According to DFT-r2SCAN, Al replacing Si at the coincidence interface between tetragonal MoSi$_2$ (110) and β-phase Si$_3$N$_4$ (0001) (interfacial solute density of one atom per 0.53 nm², 3:1 surface cells in coincidence at 29.9°, Si$_3$N$_4$ side strained by 3.1% and 2.8%) (remark: not checked against measurements; an idealized interface, with no sites tried inside the Si3N4; the fracture surfaces are metastable; holds only for this coverage, as the guest rebuilds the face; includes a transfer of charge that parted faces wouldn't have) has an energy of segregation to the Si$_3$N$_4$ free surface created by fracture, from a substitutional site in bulk MoSi$_2$ (negative if exothermic) of -0.88 eV. According to DFT-r2SCAN, substitutional Al on a Mo site at the tetragonal MoSi$_2$(110)/bcc Ta(110) coincidence interface (Γ = 1/1.06 atoms/nm², 3:7 interface supercell, twisted by 24.7°, Ta lattice strained 1.4% and -3.1%) (remark: not checked against measurements; an idealized interface, with no sites tried inside the Ta; the conductor would break within itself first) has a surface segregation energy of the solute from a substitutional site in bulk MoSi$_2$ to the Ta fracture surface, negative when segregation is favorable of -2.36 eV. According to DFT-r2SCAN, Al substitution for Mo at the (114)[1$\bar{1}$0] symmetric tilt GB in C11b-type MoSi$_2$ (Γ = 1/0.81 atoms/nm²) (remark: not checked against measurements; the host has moments that may be an artifact; the fracture surfaces are metastable) has an energy to transfer the solute from a substitutional site in bulk MoSi$_2$ to its most stable site on either fracture surface of -3.49 eV.